- Ge (Fd-3m) with V on 0.781% of the Ge sites (3.4×10²⁰ cm⁻³), periodic array of neutral dopants, at the undoped r2SCAN lattice, no spin-orbit coupling, conduction band edge taken at L: LAK on r²SCAN geometries (remark: not checked against measurements) V contribution to the conduction band minimum 0.2 %, minority-spin CBM minus majority-spin CBM 0.005 eV